First-principles data

crystal	space group	case	theory	volume [Å³ per atom]
MgHg2S3	Cm	Imm2 order	HSE06 hybrid DFT	24.8